First-principles data

At the HSE06 fit to orders, Monte Carlo level, monoclinic Fe₂VO₅ (space group No. 15) (transition: Néel) shows a T_N from exchange constants fitted to HSE06 energies of spin configurations of 279 K.
According to HSE06 fit to orders, Monte Carlo, tetragonal AlV₂O₄ (space group No. 141) (transition: Néel) has a T_N from exchange constants fitted to HSE06 energies of spin configurations of 315 K.
According to HSE06 fit to orders, Monte Carlo, hematite (Fe₂O₃) (remark: classical, and 1070 K with the quantum factor) has a T_N from exchange constants fitted to HSE06 energies of spin configurations of 764 K. When it is measured, the Néel temperature is 956 K (hematite (α, corundum type), weakly ferromagnetic below this temperature).
According to HSE06 fit to orders, Monte Carlo, CrSi2O5 (space group C2/m) (transition: Néel) has a T_N from exchange constants fitted to HSE06 energies of spin configurations of 304 K.
According to HSE06 fit to orders, Monte Carlo, monoclinic SrLaFeMoO₆ (space group No. 4) (remark: classical, and 578 K with the quantum factor) has a T_N from exchange constants fitted to HSE06 energies of spin configurations of 355 K.
According to HSE06 fit to orders, Monte Carlo, SrOs2O6 (space group P-31m) (remark: classical, and 466 K with the quantum factor) has a T_N from exchange constants fitted to HSE06 energies of spin configurations of 279 K.
At the HSE06 fit to orders, Monte Carlo level, tetragonal BaFe₂O₃ (space group No. 141) (transition: Néel) shows a T_N from exchange constants fitted to HSE06 energies of spin configurations of 151 K.
According to HSE06 fit to orders, Monte Carlo, orthorhombic Mn₂ZnAs₂ (space group No. 72) (remark: classical, and 659 K with the quantum factor) has a T_N from exchange constants fitted to HSE06 energies of spin configurations of 471 K.